First-principles data

Crystal; Symmetry; System; Functional; Relative change in the (0001) interplanar spacing [%]
ordered ZnS0.5Se0.5; P63mc; +2% biaxial strain in the (0001) plane; DFT (PBE); -1.131